At the B3LYP-D4/C-PCM level, the intermediate in the aqueous cleavage of the Si-O bond of SiF2-O in the ring SiF2O(SiH2O)2 (a cluster model of strained SiO2) by HF (3 further explicit waters, etchant at 1 mol/L, associative path; at this point: adduct) shows an interatomic distance r(Si-O) for the bond to the departing group of 1.684 Å.

At the B3LYP-D4/C-PCM level, the third transition state in the aqueous cleavage of the Si-O bond of Si(OH)2F-OSi(OH)3 (a cluster model of SiO2) by water (helped by H2SO4) (3 further explicit waters, etchant at 1 mol/L, its parts already together, associative path; at this point: H transfer) shows an interatomic distance r(Si-O) for the bond to the departing group of 1.830 Å and an unsigned wavenumber of the imaginary mode of 688 cm⁻¹.

At the ωB97X-D3(BJ) level, the transition state of the gas-phase ligand exchange Ru(acac)2(CO)2 + Si2H6 → RuH(acac)(CO)2 + CH3C(O)CHC(CH3)OSiH2SiH3 (singlet path; acac: acetylacetonate) shows a length of the developing silicon–oxygen bond of 1.92 Å and a forming-bond Si-O Mayer BO of 0.53.

According to B3LYP-D4/C-PCM, the third transition state in the aqueous cleavage of the Si-O bond of Si(OH)3-OTi(OH)3 (a cluster model of a silicate of Ti) by HF (3 further explicit waters, etchant at 1 mol/L, associative path; at this point: Si-O breaks) has an interatomic distance r(Si-O) for the bond to the departing group of 2.216 Å and an unsigned wavenumber of the imaginary mode of 151 cm⁻¹.

At the B3LYP-D4/C-PCM level, the first intermediate in the aqueous cleavage of the Si-O bond of SiF3-OGe(OH)3 (a cluster model of SiGe's oxide) by F⁻ (3 further explicit waters, etchant at 1 mol/L, associative path; at this point: adduct) shows an interatomic distance r(Si-O) for the bond to the departing group of 1.649 Å.

At the B3LYP-D4/C-PCM level, the intermediate species in Si–O bond rupture via HCl attack on Si(OSiH3)(OH)2-OSiH3 (a molecular model of SiO2) in aqueous medium (3 further explicit waters, etchant at 1 mol/L, its parts already together, associative path; at this point: adduct) shows an interatomic distance r(Si-O) for the bond to the departing group of 1.865 Å, an interatomic distance between Si and Cl in the new bond of 2.291 Å and a ∠(new bond, bond to LG) of 179 °.

At the B3LYP-D4/C-PCM level, the fourth transition state in the aqueous cleavage of the Si-O bond of Si(OH)2F-OSi(OH)3 (a cluster model of SiO2) by acid hydrolysis with H3O⁺ (3 further explicit waters, etchant at 1 mol/L, associative path; at this point: Si-O breaks) shows an interatomic distance r(Si-O) for the bond to the departing group of 2.169 Å and an unsigned wavenumber of the imaginary mode of 88 cm⁻¹.

At the B3LYP-D4/C-PCM level, intermediate 2 of the aqueous Si(OH)F2-OSiH3 + H3PO4 reaction (Si-O bond breaking, cluster model of SiO2) (3 further explicit waters, etchant at 1 mol/L, associative path; at this point: adduct) shows an interatomic distance r(Si-O) for the bond to the departing group of 1.917 Å.

At the B3LYP-D4/C-PCM level, the first intermediate in the aqueous cleavage of the Si-O bond of SiF3-OAs(OH)2 (a cluster model of arsenic-doped oxide) by water (helped by H3PO4) (3 further explicit waters, etchant at 1 mol/L, associative path; at this point: adduct) shows an interatomic distance r(Si-O) for the bond to the departing group of 1.643 Å.

According to B3LYP-D4/C-PCM, the third transition state in the aqueous cleavage of the Si-O bond of Si(OSiH3)2F-OSiH3 (a cluster model of SiO2) by HF with HCl (3 further explicit waters, etchant at 1 mol/L, its parts already together, associative path; at this point: Si-O breaks) has an interatomic distance r(Si-O) for the bond to the departing group of 2.265 Å and an unsigned wavenumber of the imaginary mode of 134 cm⁻¹.

At the B3LYP-D4/C-PCM level, the first transition state in the aqueous cleavage of the Si-O bond of Si(NHSiH3)(OSiH3)(OH)-OSiH3 (a cluster model of silicon oxynitride) by F⁻ (3 further explicit waters, etchant at 1 mol/L, associative path; at this point: Si-F forms) shows an interatomic distance r(Si-O) for the bond to the departing group of 1.648 Å, an unsigned wavenumber of the imaginary mode of 118 cm⁻¹, a r(Si–F, forming) of 2.277 Å and an attack angle relative to the bond to the leaving group of 82 °.

At the B3LYP-D4/C-PCM level, the fourth transition state in the aqueous cleavage of the Si-O bond of Si(OSiH3)F2-OSiH3 (a cluster model of SiO2) by F⁻ (3 further explicit waters, etchant at 1 mol/L, associative path; at this point: Si-O breaks) shows an interatomic distance r(Si-O) for the bond to the departing group of 2.487 Å and an unsigned wavenumber of the imaginary mode of 64 cm⁻¹.

At the B3LYP-D4/C-PCM level, the third transition state in the aqueous cleavage of the Si-O bond of SiF2-O in the ring SiF2O(SiH2O)4 (a cluster model of SiO2) by water (3 further explicit waters, in pure water, associative path; at this point: H transfer) shows an interatomic distance r(Si-O) for the bond to the departing group of 1.840 Å and an unsigned wavenumber of the imaginary mode of 382 cm⁻¹.

According to ωB97X-D3(BJ), the transition state of the gas-phase reaction Al(CH3CH(CH3)O)(CH3)2 + cyclo[OSiH2OSiH2OSiH2] → Al(OSiH2OSiH2OSiH2OCH(CH3)2)(CH3)2 (singlet path, step 2 of 2; second reactant: a molecular model of a siloxane ring of three Si; surface modeled: silica) has a d(Si–O) for the bond formed by the reaction of 1.82 Å and a bond order (Mayer) of the Si–O bond formed on going from reactants to products of 0.67.

According to B3LYP-D4/C-PCM, the first transition state in the aqueous cleavage of the Si-O bond of Si(OSiH3)(OH)2-OSiH3 (a cluster model of SiO2) by water (3 further explicit waters, in pure water, associative path; at this point: Si-O forms) has an interatomic distance r(Si-O) for the bond to the departing group of 1.639 Å, an unsigned wavenumber of the imaginary mode of 126 cm⁻¹, a r(Si–O, forming) of 2.266 Å and an attack angle relative to the bond to the leaving group of 80 °.

At the B3LYP-D4/C-PCM level, the second transition state in the aqueous cleavage of the Si-O bond of SiH2(OSiH3)-OSiH3 (a cluster model of hydrogen silsesquioxane) by acid hydrolysis with H3O⁺ (3 further explicit waters, etchant at 1 mol/L, associative path; at this point: Si-O breaks and H transfer) shows an interatomic distance r(Si-O) for the bond to the departing group of 2.063 Å and an unsigned wavenumber of the imaginary mode of 510 cm⁻¹.

According to B3LYP-D4/C-PCM, the first transition state in the aqueous cleavage of the Si-O bond of SiF3-OSi(OH)3 (a cluster model of SiO2) by water (helped by H2PO4⁻) (3 further explicit waters, etchant at 1 mol/L, associative path; at this point: Si-O forms) (remark: the vibrations don't confirm a saddle) has an interatomic distance r(Si-O) for the bond to the departing group of 1.590 Å, a r(Si–O, forming) of 2.353 Å and an attack angle relative to the bond to the leaving group of 84 °.

At the B3LYP-D4/C-PCM level, the intermediate minimum on the reaction profile for Si–O scission by OH⁻ in the water-solvated SiO2 model cluster Si(OSiH3)2F-OSiH3 (3 further explicit waters, etchant at 1 mol/L, associative path; at this point: adduct) shows an interatomic distance r(Si-O) for the bond to the departing group of 1.760 Å.

According to B3LYP-D4/C-PCM, the third transition state in the aqueous cleavage of the Si-O bond of Si(OH)2F-OSiH3 (a cluster model of SiO2) by water (3 further explicit waters, in pure water, associative path; at this point: H transfer) has an interatomic distance r(Si-O) for the bond to the departing group of 1.823 Å and an unsigned wavenumber of the imaginary mode of 529 cm⁻¹.

According to B3LYP-D4/C-PCM, the third transition state in the aqueous cleavage of the Si-O bond of Si(OH)2-O in the ring Si(OH)2O(SiH2O)2 (a cluster model of strained SiO2) by water (3 further explicit waters, in pure water, associative path; at this point: Si-O breaks and H transfer) has an interatomic distance r(Si-O) for the bond to the departing group of 1.949 Å and an unsigned wavenumber of the imaginary mode of 571 cm⁻¹.

At the B3LYP-D4/C-PCM level, the third transition state in the aqueous cleavage of the Si-O bond of SiF2-O in the ring SiF2O(SiH2O)2 (a cluster model of strained SiO2) by F⁻ (3 further explicit waters, etchant at 1 mol/L, associative path; at this point: Si-O breaks and 3 H transfers) shows an interatomic distance r(Si-O) for the bond to the departing group of 1.850 Å and an unsigned wavenumber of the imaginary mode of 551 cm⁻¹.

According to B3LYP-D4/C-PCM, the second intermediate in the aqueous cleavage of the Si-O bond of Si(CH(CH3)2)(OH)2-OSiH3 (a cluster model of a low-k film or a silane's monolayer) by HF with H3O⁺ (3 further explicit waters, etchant at 1 mol/L, its parts already together, associative path; at this point: adduct) has an interatomic distance r(Si-O) for the bond to the departing group of 2.009 Å, an interatomic distance between Si and F in the new bond of 1.681 Å and a ∠(new bond, bond to LG) of 170 °.

According to B3LYP-D4/C-PCM, the third transition state in the aqueous cleavage of the Si-O bond of Si(OH)2-O in the ring Si(OH)2O(SiH2O) (a cluster model of strained SiO2) by OH⁻ (3 further explicit waters, etchant at 1 mol/L, associative path; at this point: 2 H transfers) has an interatomic distance r(Si-O) for the bond to the departing group of 1.826 Å and an unsigned wavenumber of the imaginary mode of 891 cm⁻¹.

At the B3LYP-D4/C-PCM level, the first transition state in the aqueous cleavage of the Si-O bond of Si(OPO(OH)2)(OSiH3)2-OSiH3 (a cluster model of SiO2) by OH⁻ (3 further explicit waters, etchant at 1 mol/L, associative path; at this point: Si-O forms and H transfer) shows an interatomic distance r(Si-O) for the bond to the departing group of 1.746 Å, an unsigned wavenumber of the imaginary mode of 718 cm⁻¹, a r(Si–O, forming) of 1.870 Å and an attack angle relative to the bond to the leaving group of 179 °.